DFT results

Crystal  Case  Method  Remark  Typical spacing between each nitrogen atom and the closest other nitrogen atom [Å]  Typical d(N–nearest Ru) [Å]  Typical d(N–nearest Mo) [Å]  Typical spacing between each ruthenium atom and the closest other ruthenium atom [Å]  Typical d(Ru–nearest Mo) [Å]  Typical spacing between each molybdenum atom and the closest other molybdenum atom [Å]
amorphous Ru36Mo54N10  melt-quenched  PBEsol  a learned potential made the glass  3.15  2.21  2.02  2.59  2.54  2.61